[optB88-vdW//rev-vdW-DF2] MoO(OH)Cl2* on Mo(321) (remark: the same calculation in rev-vdW-DF2 missed its lab check): formation energy (against Mo(s), HCl(g), H2O(g) and H2(g)) = -6.82 eV
[optB88-vdW//rev-vdW-DF2] CCHCCHCHO* on Ru(0001) (remark: the same calculation in rev-vdW-DF2 missed its lab check): formation energy (against CH4(g), H2O(g) and H2(g)) = 4.66 eV
[rev-vdW-DF2] acac adsorbed on Rh(111), acac: acetylacetonate (remark: this method missed its lab check): formation energy (against CH4(g), H2O(g) and H2(g)) = 4.12 eV
[HSE] amorphous In-Zn-O (In:Zn = 1:2) containing one interstitial N2 molecule, site next to a void, relaxing at q = 0 to an N2 molecule with no N–metal bonds, Fermi level at the CBM, referenced to gas-phase N2 (remark: a learned potential made the glass; not checked against measurements; without dispersion; one site in one model): formation energy (charge 0) = 1.12 eV
[optB88-vdW//rev-vdW-DF2] Rh(CH2CHCH)(CO)2 adsorbate on the Al/Rh-terminated RhAl(110) facet (remark: the same calculation in rev-vdW-DF2 missed its lab check): formation energy (against Rh(s), CH4(g), H2O(g) and H2(g)) = 5.13 eV
[r²SCAN] single F-for-O substitution in a low-density model of amorphous InGaZnO4 at 5.53 g/cm³, O site, d(O–Ga) = 1.81, 1.90 Å and d(O–In) = 2.14 Å in the pristine structure, E_F = E_CBM, chemical potentials from ½F2 and ½O2 (remark: a learned potential made the glass; not checked against measurements; one site in one model; in a larger cell the conduction band may take its electrons; includes a lasting rearrangement of the glass): formation energy (charge -1) = 0.68 eV
[HSE06 (relaxed in HSE06)] N_O defect in a-Ga-Zn-O (Ga/Zn = 1/2), O site originally coordinated by Ga (1.92 Å) and three Zn (1.96, 1.99, 2.09 Å), E_F at the CBM, referenced to ½N2 and ½O2 (remark: a learned potential made the glass; not checked against measurements, and a related check on crystals missed; one site in one model): formation energy (charge +1) = 5.83 eV, formation energy (charge 0) = 4.59 eV, formation energy (charge -1) = 3.01 eV
[rev-vdW-DF2] CH3C(O)CHC(CH)O adsorbed on the Si-terminated CoSi2(111) surface (remark: this method missed its lab check): formation energy (against CH4(g), H2O(g) and H2(g)) = 4.66 eV
[RPBE//rev-vdW-DF2] CH3CH2CH2C adsorbed on Al/Sc-terminated Al3Sc(111) (remark: the same calculation in rev-vdW-DF2 missed its lab check): formation energy (against CH4(g) and H2(g)) = 4.29 eV
[r2SCAN+rVV10//rev-vdW-DF2] (CH3)3CNH adsorbed on Hf/N-terminated HfN(100) (remark: the same calculation in rev-vdW-DF2 missed its lab check; the program warned about an electronic state): formation energy (against CH4(g), NH3(g) and H2(g)) = 1.32 eV
[HISS] near-interface oxygen vacancy in a-ZrO2/a-SiO2, 5.6 Å into the amorphous ZrO2 from interface 1, site bonded to 3 Zr, E_F at the VBM of amorphous ZrO2, vs. O2 molecules (remark: one site in one model; not checked against measurements): formation energy (charge +1) = 1.42 eV, formation energy (charge 0) = 6.50 eV
[HISS] F on O's site in amorphous In-Ga-Zn oxide (In:Ga:Zn = 3:2:1), at an O site originally bonded to Ga at 2.00 Å, In at 2.15 Å, In at 2.17 Å, In at 2.23 Å, Fermi level at the conduction band minimum, against ½F2 and ½O2 (remark: a learned potential made the glass; not checked against measurements; one site in one model): formation energy (charge +1) = -0.89 eV
[optB88-vdW//rev-vdW-DF2] CH3CH adsorbed on the Al-terminated RuAl(100) surface (remark: the same calculation in rev-vdW-DF2 missed its lab check): formation energy (against CH4(g) and H2(g)) = 1.67 eV
[rev-vdW-DF2] Mo(CH3C(CH2)(CH3)N) adsorbed on Si-terminated Mo5Si3(110) (remark: this method missed its lab check): formation energy (against Mo(s), CH4(g), NH3(g) and H2(g)) = 3.25 eV
[RPBE//rev-vdW-DF2] CH(O)CHCH2CH2CHCH ring adsorbed on Ir(111) (remark: the same calculation in rev-vdW-DF2 missed its lab check): formation energy (against H2O(g), CH4(g) and H2(g)) = 7.80 eV
[HISS] interstitial H near the interface of Hf0.5Zr0.5O2/SiO2 on Si(001), 2.8 Å into the amorphous SiO2 from interface 3, the second interface of SiO2 with Hf0.5Zr0.5O2, bonded to 1 O at charge +1, bonded to 1 Si at charge -1, Fermi level at the VBM of Si, against H2 molecules (remark: one site in one model; not checked against measurements): formation energy (charge +1) = -0.30 eV
[rev-vdW-DF2] atomic C adsorbate on the TaSi2(10-12) surface with Si termination (remark: this method missed its lab check; the surface itself rearranges): formation energy (against CH4(g) and H2(g)) = 1.87 eV
[r2SCAN+rVV10//rev-vdW-DF2] CH3C(CH)OH adsorbed on Ru/Si-terminated CsCl-type RuSi(110) (remark: the same calculation in rev-vdW-DF2 missed its lab check): formation energy (against CH4(g), H2O(g) and H2(g)) = 3.27 eV
[r2SCAN+rVV10//rev-vdW-DF2] BO* on W(110) (remark: the same calculation in rev-vdW-DF2 missed its lab check): formation energy (against BH3(g), H2O(g) and H2(g)) = -2.82 eV
[HSE] V_O near the interfaces of a HfO2/SiO2 bilayer on Si(110), 4.8 Å into the amorphous HfO2 from interface 2, the first interface of SiO2 with HfO2, at a site bonded to 3 Hf, Fermi level at the VBM of Si, against O2 molecules (remark: one site in one model; not checked against measurements): formation energy (charge +1) = 5.22 eV, formation energy (charge 0) = 6.46 eV
[HISS] substitutional F at the O site in amorphous Ga2O3, O site originally coordinated by three Ga at 1.84, 1.84 and 1.91 Å, Fermi level at the CBM, relative to ½F2 and ½O2 (remark: a learned potential made the glass; not checked against measurements; one site in one model; may include the glass's own relaxation; the ion has left its site, so it's more like an interstitial near a neutral vacancy): formation energy (charge -1) = 0.20 eV
[r2SCAN+rVV10//rev-vdW-DF2] Mo(N(CH3)2)2N adsorbed on Mo/N-terminated β-Mo2N(001) (remark: the same calculation in rev-vdW-DF2 missed its lab check): formation energy (against Mo(s), CH4(g), NH3(g) and H2(g)) = 1.82 eV
[RPBE//rev-vdW-DF2] COH* on Pt(111) (remark: the same calculation in rev-vdW-DF2 missed its lab check): formation energy (against CH4(g), H2O(g) and H2(g)) = 1.48 eV
[r2SCAN+rVV10//rev-vdW-DF2] CHCHC adsorbate on the Ni/Si-terminated NiSi(111) facet (remark: the same calculation in rev-vdW-DF2 missed its lab check): formation energy (against CH4(g) and H2(g)) = 3.61 eV